First-principles data

| Formula | Symmetry | System | experiment | Theory | Result |
|---|---|---|---|---|---|
| monoclinic GaAl2N2P | P21, no. 4 | - | - | PBE | average electron effective mass 0.23 m_e |
| cubic SrTiO3 | Pm-3m | +2% uniaxial strain along [110] | unstrained SrTiO3 (Pm-3m): density = 5.123 g/cm³ (298 K) | PBEsol | density 5.098 g/cc; mean NN distance 2.109 Å; minimum first-shell distance around Ti 1.940 Å; maximum first-shell Ti–neighbour separation r_max 1.963 Å; mean transverse strain ε_trans -0.460 % |